DFT results

transition-state theory on rev-vdW-DF2//r2SCAN+rVV10 predicts that the reaction [C2H3O2]* + WCl5 → Cl* + [C2H3O2]WCl4 at a full inhibitor layer of acetic acid (bound by AcOH + OH* → C2H3O2* + H2O; 3.4 per nm²), less one molecule per cell, on a-SiO2 with an OH site density of 4.1 sites/nm² (supercell area 1.45 nm², p_gas = 10 Pa) (remark: not checked against measurements; an unconfirmed saddle; one patch of a glass that a learned potential made; the slab has a lower form; with estimated vibrations) has a log10 of the rate constant of the reaction from the adsorbed state in s⁻¹ (400 °C) of 0.1.